* KTb(C2O4)(SO4)·H2O [P2_1/c]: r2SCAN+rVV10 hole effective mass along [100] 7.6 m_e
* YMg2Ni2 [I4/mmm]: r2SCAN meta-GGA N_4d(EF) of Y in states/(eV·Y atom) 0.83, N_3d(EF) of Ni in states/(eV·Ni atom) 0.48